| formula | space group | system | theory | remark | result | experimental value |
|---|---|---|---|---|---|---|
| LaOs2Zn2C | P4/mmm | - | PBEsol+SOC | - | average DOS within approximately ±0.2 eV of the Fermi level 0.523 states/eV per atom | - |
| BaMoSe3 | Pm-3m | - | HSE12 | - | average DOS within approximately ±0.2 eV of the Fermi level 0.504 states/eV per atom | - |
| VCu8 | I4/mmm | on the lattice of VRh8 | DFT-r2SCAN | - | average DOS within approximately ±0.2 eV of the Fermi level 0.511 states/eV per atom; spin polarisation in the vicinity of the Fermi level 19.00 %; largest atomic spin magnetic moment 2.402 μ_B | - |
| TiBi2ScO6 | R3 | - | DFT-PBEsol | - | average DOS within approximately ±0.2 eV of the Fermi level 0.246 states/eV per atom; Voigt–Reuss–Hill shear modulus 41.89 GPa; modulus of elasticity (Hill average) 113.2 GPa; elastic stiffness constant C11 211.0 GPa; elastic stiffness constant C12 156.2 GPa; elastic stiffness constant C13 82.15 GPa | - |
| ordered Al0.5Ga0.5Te | P4/nmm | - | DFT-PBEsol | doubtful: the k-mesh, or the interpolation on it, may be too coarse | average DOS within approximately ±0.2 eV of the Fermi level 0.419 states/eV per atom | - |
| NbRu2Zn | Fm-3m | on the lattice of WRu2Zn | DFT-HSE06 | - | average DOS within approximately ±0.2 eV of the Fermi level 0.612 states/eV per atom; ⟨vF⟩ 4.670 10⁵ m/s; Voigt–Reuss–Hill shear modulus 109.1 GPa; modulus of elasticity (Hill average) 289.6 GPa; elastic stiffness constant C11 391.4 GPa; elastic stiffness constant C12 223.9 GPa | - |
| cubic Laves phase NbCo2 | - | +3% uniaxial strain along [001] | WC | - | average DOS within approximately ±0.2 eV of the Fermi level 1.609 states/eV per atom | - |
| Mg2Nb2Sc | I4/mmm | on the lattice of Mg2Hf2Sc | DFT (LDA) | - | average DOS within approximately ±0.2 eV of the Fermi level 0.821 states/eV per atom | - |
| CrS | P63/mmc | - | r2SCAN+rVV10 | not the ground state | average DOS within approximately ±0.2 eV of the Fermi level 0.420 states/eV per atom; ⟨vF⟩ 2.889 10⁵ m/s; spin polarisation in the vicinity of the Fermi level 70.46 %; largest atomic spin magnetic moment 3.813 μ_B | CrS (C2/c): ordered moment 3.4 μB (for Cr, 77 K) |
| CaMg6La | P-6m2 | - | DFT-r2SCAN | - | average DOS within approximately ±0.2 eV of the Fermi level 0.804 states/eV per atom; elastic stiffness constant C11 35.12 GPa; elastic stiffness constant C12 41.73 GPa; elastic stiffness constant C13 18.38 GPa; elastic stiffness constant C33 73.40 GPa; elastic stiffness constant C44 15.27 GPa | - |
| Ta5Se4 | I4/m | - | DFT-PBEsol | - | average DOS within approximately ±0.2 eV of the Fermi level 0.479 states/eV per atom; Voigt–Reuss–Hill shear modulus 62.25 GPa; modulus of elasticity (Hill average) 163.4 GPa; elastic stiffness constant C11 199.6 GPa; elastic stiffness constant C12 121.5 GPa; elastic stiffness constant C13 104.9 GPa | - |
| NiCu4Ag2In2 | C2/m | on the lattice of AuCu4Ag2In2 | DFT-PBEsol | - | average DOS within approximately ±0.2 eV of the Fermi level 0.397 states/eV per atom | - |
| Ir8Ge | I4/mmm | +3% biaxial strain in the (110) plane | DFT-r2SCAN | - | average DOS within approximately ±0.2 eV of the Fermi level 1.103 states/eV per atom; total energy per atom referenced to zero strain 26.64 meV per atom; mean in-plane stress σ∥ (positive = tensile) 9.225 GPa | - |
| Ti3Mo3CN2 | P31m | on the lattice of Zr3Ti3CN2 | r2SCAN+D3(BJ)-ATM | - | average DOS within approximately ±0.2 eV of the Fermi level 0.431 states/eV per atom | - |
| V2Re7 | P-3m1 | - | r2SCAN+SOC | - | average DOS within approximately ±0.2 eV of the Fermi level 0.754 states/eV per atom | - |
| NiAs-type PtSn | P63/mmc | - | r2SCAN+SOC | - | average DOS within approximately ±0.2 eV of the Fermi level 0.351 states/eV per atom; ⟨vF⟩ 9.980 10⁵ m/s | - |
| Ta2NbVC3 | Cm | on the lattice of Ta2HfVC3 | LAK | - | average DOS within approximately ±0.2 eV of the Fermi level 0.423 states/eV per atom | - |
| Ba2SbGeAs | P21/m | on the lattice of Ba2SbSnAs | r2SCAN+rVV10 | doubtful | average DOS within approximately ±0.2 eV of the Fermi level 0.092 states/eV per atom | - |
| La3SnN2 | I4/mmm | - | WC | - | average DOS within approximately ±0.2 eV of the Fermi level 0.606 states/eV per atom | - |
| Y3Pd2Zn4 | C2/m | - | DFT (LDA) | - | average DOS within approximately ±0.2 eV of the Fermi level 0.688 states/eV per atom | - |
| Al3Te2Se2 | C2/m | +1.5% biaxial strain in the (100) plane | DFT-r2SCAN | - | average DOS within approximately ±0.2 eV of the Fermi level 0.221 states/eV per atom; total energy per atom referenced to zero strain 3.541 meV per atom; mean in-plane stress σ∥ (positive = tensile) 1.534 GPa | - |
| Heusler MnPd2In | - | +3% biaxial strain in the (001) plane, other dimensions held | DFT-HSE06 | - | average DOS within approximately ±0.2 eV of the Fermi level 0.339 states/eV per atom; spin polarisation in the vicinity of the Fermi level -13.67 %; largest atomic spin magnetic moment 4.545 μ_B | unstrained MnPd2In (cubic, Fm-3m): ordered moment 4.3 μB (for Mn, 4.2 K) |
| Ti2NiLi5 | I4/mmm | - | DFT-r2SCAN | - | average DOS within approximately ±0.2 eV of the Fermi level 0.739 states/eV per atom | - |
| Lu2RhCuGe4 | Amm2 | - | DFT-r2SCAN | - | average DOS within approximately ±0.2 eV of the Fermi level 0.269 states/eV per atom | - |
| Cr4Mo3 | C2/m | on the lattice of Ti4Mo3 | r2SCAN-L | - | average DOS within approximately ±0.2 eV of the Fermi level 0.900 states/eV per atom | - |
| Ba3GeAlSn2 | Imm2 | -1.5% uniaxial strain along [100] | DFT-HSE06 | - | average DOS within approximately ±0.2 eV of the Fermi level 0.457 states/eV per atom; total energy per atom referenced to zero strain 1.579 meV per atom; stress along the uniaxial loading direction (positive for tension) -0.892 GPa | - |
| Mn4N | Pm-3m | +1.6% uniaxial strain along [111] | DFT-HSE06 | - | average DOS within approximately ±0.2 eV of the Fermi level 0.515 states/eV per atom; spin polarisation in the vicinity of the Fermi level -80.99 %; largest atomic spin magnetic moment 4.179 μ_B | unstrained Mn4N (perovskite type, Pm-3m): ordered moment 0.9 μB (for Mn, Mn(f) site, antiparallel to Mn(e)) |
| YNiIn | C2/m | - | MS0 | - | average DOS within approximately ±0.2 eV of the Fermi level 0.603 states/eV per atom | - |
| Cr3Si-type Nb3Rh | - | - | GW (G0W0@PBEsol) | - | average DOS within approximately ±0.2 eV of the Fermi level 0.595 states/eV per atom | - |
| Rh7Ag | Fm-3m | -1.2% biaxial strain in the (001) plane | vdW-DF3-opt2 | - | average DOS within approximately ±0.2 eV of the Fermi level 1.579 states/eV per atom; total energy per atom referenced to zero strain 4.581 meV per atom; mean in-plane stress σ∥ (positive = tensile) -4.339 GPa | - |
| PtCuPTe2 | Cmc21 | - | DFT-HSE06 | - | average DOS within approximately ±0.2 eV of the Fermi level 0.117 states/eV per atom | - |
| AsSe2 | R-3m | - | HSE06+D3(BJ) | - | average DOS within approximately ±0.2 eV of the Fermi level 0.405 states/eV per atom | - |